DFT results

Sr2FePtO6 (R-3) by HSE06 → volume 12 Å³ per atom
monoclinic Ga3Co2La3 (C2/m, monoclinic) by r2SCAN → net moment 0.0 μB per atom
monoclinic Cr5AgS8 (P2_1/m, monoclinic) by r2SCAN → energy of formation -0.9 eV per atom
Ba4Nd2Cu6O13 (Fmmm) by r2SCAN → shear modulus 51 GPa, Young's modulus 132 GPa
cubic lithium bismuthide (Fm-3m, cubic) by r2SCAN → bulk modulus 30 GPa
tetragonal Zr3Te2 (I4/mmm, tetragonal) by optB86b-vdW → volume 25 Å³ per atom
orthorhombic GaMgF5 (C222_1, orthorhombic) by r2SCAN → energy of formation -3.3 eV per atom
hexagonal K3As (potassium arsenide) (P6_3/mmc, hexagonal) by AFQMC on cohesion (against r2SCAN+rVV10) → correction by AFQMC to the cohesive energy -0.13 eV per atom
trigonal Ca2BaO3(10-12) slab (P-3m1, trigonal) by r2SCAN → ionization potential 3.7 eV
trigonal V2FeAg2KO8 (P-3, trigonal) by r2SCAN+U → bulk modulus 91 GPa
rhombohedral BiKTe2(21-34) slab (R-3m, rhombohedral) by r2SCAN+rVV10 → surface energy 0.4 J/m²
monoclinic Ti3O13P3 (P2_1/m, monoclinic) by the RPA on the spins' coupling (on r2SCAN+U's orbitals) → lead of parallel spins by the RPA -24 meV per magnetic atom
elpasolite AlNaRb2F6 (Fm-3m, cubic) by G0W0 with spin-orbit coupling → theoretical band gap 12.2 eV
monoclinic CaAl2O4 (monocalcium aluminate) (C2, monoclinic) by HSE06 → theoretical least direct gap 6.13 eV
Mn2Al (I4/mmm) by r2SCAN+DMFT at 600 K with a fixed double counting, paramagnetic → paramagnet's gap by DMFT 0.0 eV
Sc3TaN4 (Pm-3m) by r2SCAN → net moment 0.0 μB per atom
chalcopyrite MgSnAs2 (I-42d) by HSE06 with spin-orbit coupling → excess of the least direct gap over the band gap by HSE06 with spin-orbit coupling 0.00 eV, narrowing of HSE06's band gap by spin-orbit coupling 0.09 eV
NiWO4 (P2/c) by derived from the RPA on the spins' coupling (on r2SCAN+U's orbitals) → lead of the best antiparallel order over parallel spins by the RPA 7.3 meV per magnetic atom
Ba3IrO5 (Immm) by r2SCAN → volume 17 Å³ per atom
chalcopyrite CdSnAs2 (I-42d) by the relaxation of a second structure type (r2SCAN) → theoretical change of the functional's gap to the α-NaFeO2-type form 0.00 eV, change of volume to the α-NaFeO2-type form -19.7 %
LiGdCl4 (I41/a) by r2SCAN+rVV10 → bulk modulus 44 GPa
Y4GeS3 (R-3m), (01-15) surface by PBEsol → surface energy 0.9 J/m²
trigonal AlCo3Mn2 (P-3m1, trigonal) by r2SCAN → energy of formation -0.3 eV per atom
monoclinic AlBaBO4 (Cm, monoclinic) by r2SCAN+rVV10 → energy of formation -3.1 eV per atom
monoclinic RhNi2Cs2Se4 (C2/m, monoclinic), transition: either by HSE06 fit to orders → Curie-Weiss temperature by the fit to orders in HSE06 -39 K
monoclinic CoMnSi2 (P2_1, monoclinic) by r2SCAN → volume 11 Å³ per atom
Cu2Al2TeS3 (C2) by r2SCAN → bulk modulus 77 GPa
cubic barium fluoride by AFQMC on cohesion (against r2SCAN+rVV10) → correction by AFQMC to the cohesive energy -0.20 eV per atom
ilmenite CdSnO3 (R-3) by the RPA on the rivals' mixture (on r2SCAN's orbitals) → energy above the rivals' mixture by the RPA -2 meV per atom
alpha-gadolinium molybdate(010) slab by r2SCAN+U → ionization potential 8.0 eV
SrSn3 (I4/mmm) by r2SCAN → volume 29 Å³ per atom
PrNiHg (Cmcm) by ab initio molecular dynamics (r2SCAN, at a learned potential's melting point) → volume of the crystal at the calculated melting point, by ab initio dynamics 23.38 Å³ per atom